PBE predicts that CoMo₂NiP₂ (P6̄2m, #189) (+1% (0001) biaxial strain) has an ε_zz (z normal to the (0001) plane) of -0.939 %.